TiV$_{5}$Sn$_{2}$ (P$\bar{4}$m2), germanium dopant on a tin site ($\mathrm{Ge_{Sn}}$), 1-in-8 replacement by r2SCAN+SOC → D(E) averaged from about 0.4 eV below to about 0.4 eV above E$_{F}$ 1.274 states/eV per atom
Y$_{4}$Ge$_{2}$N (I4/mmm), arsenic dopant on a germanium site ($\mathrm{As_{Ge}}$), 1-in-10 replacement by MACE-MPA-0 (machine-learned potential) → substitution energy -1.04 eV
Li3TaNb2Co3Al3 (Cc) by CAM-B3LYP → calculated electronic band gap 2.89 eV
In$_{2}$PAs (P3m1), neutral arsenic-site vacancy ($\mathrm{V_{As}}$) (site 1 of 4), simulation box of 48 atoms by DFT-PBEsol (remark: doubtful) → total spin moment m$_{s}$ of the cell 0.245 μ_B, maximum local spin moment 0.020 μ_B
In2Al3GaN6 (Pm) by PET-MAD-S 1.6+D3(BJ) (machine-learned potential) → K$_{0}$ 182 GPa
KLaNb$_{2}$O$_{6}$ (I$\bar{4}$2m) by DFT-PBEsol → formation energy per atom -2.83 eV atom⁻¹
FeAlGe (P4/nmm), (001) slab, 10.9 Å thick film by mTASK → D(E) averaged from about 0.2 eV below to about 0.2 eV above E$_{F}$ 0.517 states/eV per atom
In2Al2PAs3 (Cmm2) by DFT-PBEsol → polycrystalline shear wave velocity 2.726 km/s, elastic-constant Debye temperature T$_{D}$ 310.7 K
Na2Li2PbSb2 (R-3m), (10-11) surface, 8.4 Å film by optB88-vdW → ionization potential 4.07 eV
MgGa$_{2}$GeO$_{6}$ (C2/c), (010) slab, 10.4 Å thick film by DFT (LDA) (remark: doubtful: it includes the strain energy of another functional's geometry) → surface energy 1.37 J m⁻²
Sr3CaFe4O12 (Amm2), Ba substituting for Sr (site 3 of 3), 1 in 6 by hybrid DFT (HSE06) → D(E) averaged from about 0.4 eV below to about 0.4 eV above E$_{F}$ 0.072 states/eV per atom, spin polarization near the Fermi level 99.10 %, total spin moment m$_{s}$ of the cell 32 μ_B, maximum local spin moment 3.628 μ_B
Rb2NaRhF6 (Fm-3m), (110) surface, 6.0 Å film by N12 (remark: doubtful: it includes the strain energy of another functional's geometry) → surface energy 0.39 J m⁻²
Ti$_{5}$WMn$_{4}$ (P4/mmm) by DFT-PBEsol → lowest Γ-point phonon frequency excluding acoustic modes (imaginary reported as negative) 46.20 1/cm
L12 CrPt$_{3}$ (Pm$\bar{3}$m), tin dopant on a chromium site ($\mathrm{Sn_{Cr}}$), 1-in-8 replacement by DFT (r2SCAN) → D(E) averaged from about 0.4 eV below to about 0.4 eV above E$_{F}$ 1.058 states/eV per atom, spin polarization near the Fermi level 47.79 %, maximum local spin moment 3.249 μ_B
TaW$_{3}$S$_{5}$Se$_{3}$ (P3m1), niobium dopant on a tungsten site ($\mathrm{Nb_{W}}$) (site 1 of 3), 1-in-9 replacement by DFT (r2SCAN) (remark: doubtful: it includes the strain energy of another functional's geometry) → substitution energy -1.19 eV
ScPd$_{2}$In$_{7}$ (I4/mmm) by hybrid DFT (HSE06) (remark: doubtful: it includes the strain energy of another functional's geometry) → formation energy per atom -0.49 eV atom⁻¹
LaAgSeSO$_{8}$ (P3m1) by hybrid DFT (HSE06) → calculated electronic band gap 4.86 eV
PtFeO2 (R-3m), (11-20) surface, 4.2 Å film by hybrid DFT (HSE06) (remark: doubtful: the run may have ended in a false, metastable or unconverged electronic or spin state) → magnetic moment 0.88 μ_B/atom
BaPd3Ga4 (P4/mmm), neutral Ba interstitial, 32-atom cell, from the pure elements by SOGGA (remark: doubtful: it includes the strain energy of another functional's geometry) → formation energy 1.98 eV
Ga$_{4}$Al$_{4}$P$_{5}$As$_{3}$ (Pmm2) by rSCAN → calculated largest energy gap near the Fermi level 1.748 eV, calculated gap between the highest occupied and lowest unoccupied levels 1.748 eV
VMoRu (P4/nmm), (100) slab, 4.5 Å thick film by BEEF-vdW (remark: doubtful) → work function Φ 4.24 eV
Mg6CdZnO8 (C2/m), neutral F interstitial, 32-atom cell by DFT (r2SCAN) → calculated largest energy gap near the Fermi level 2.072 eV, calculated gap between the highest occupied and lowest unoccupied levels 2.072 eV
Sc2NiAl, (110) film, about 9 Å thick, with In for the outermost Al by DFT (LDA) → D(E) averaged from about 0.2 eV below to about 0.2 eV above E$_{F}$ 0.803 states/eV per atom
MgLaAg$_{2}$ (P6$_{3}$/mmc) by DFT (r2SCAN) → cell parameter a 4.857 Å, lattice parameter c 9.407 Å